| Formula | Symmetry | System | Method | Work of adhesion to Cu(111) (PBEsol) [J/m^2] | Wetting ratio with the copper (111) surface calculated using the PBEsol functional |
|---|---|---|---|---|---|
| Ti2Si | I4/mcm | partner: Cu(111), face: (1 1 0) | PBEsol | 3.66 | 1.11 |